Simulation summary

We ran DFT (PBEsol) on W at the [1-10]-tilt Σ11 (332) symmetric grain boundary in fcc Cu (GB solute coverage = 0.83 atoms nm⁻²) (remark: the same calculation in r2SCAN missed its lab check) and found that its segregation energy at the most favorable segregation site, referenced to the lowest-energy bulk Cu site (negative means segregation is favorable) is -0.24 eV.